First-principles data

PBEsol+U run on InGaV2O8 in P2 (remark: doubtful: it includes the strain energy of another functional's geometry) finished: ΔH_mix relative to InVO4 (P2/c) and GaVO4 (P2/c) = 15.38 meV per atom